First-principles data

PBE0-D3(BJ) predicts that gaseous Be(NMe2)2 has a Be-N distance (centre to ligand) of 1.507 Å, an intrinsic atomic orbital charge on the central Be of 1.57 e and a Bader charge on the central Be of 1.69 e.
PBE0-D3(BJ) gives gaseous Be(NEt2)2 a Be-N distance (centre to ligand) of 1.512 Å, an intrinsic atomic orbital charge on the central Be of 1.54 e and a Bader charge on the central Be of 1.69 e.